Computed values

According to PET-OMat-S (machine-learned potential), monoclinic hafnium tungsten zirconium silicide (HfWZr2Si4) in Pm has a GH of 99.53 GPa, a VRH Young's modulus of 247.1 GPa, a VRH Poisson's ratio of 0.241, a longitudinal wave speed cL in a polycrystal of 5.959 km/s, an isotropic aggregate VS of 3.479 km/s and a Debye temperature (elastic) of 450.5 K. According to SevenNet-l3i5 (machine-learned potential), cubic cadmium copper aluminum oxide (CdCuAl4O8) in F-43m has a GH of 56.21 GPa, a VRH Young's modulus of 152.4 GPa, a single-crystal elastic constant C11 of 218.1 GPa, a single-crystal elastic constant C12 of 155.7 GPa and a single-crystal elastic constant C44 of 83.27 GPa.